diamond cubic Si, substitutional Cr, charge 0, spin 1, about Td symmetry, nucleus: Si with 3 Si at 2.35 Å and 1 Cr at 2.44 Å, 2.44 Å from the atom with the most spin, mean of 4 alike by PBEsol on HSE06 geometries (remark: may be spin-contaminated; the isotropic part lacks core polarization) -> isotropic part of the ²⁹Si hyperfine tensor 52.7 MHz, axial component b of the ²⁹Si hyperfine tensor (A∥ = a + 2b) 5.60 MHz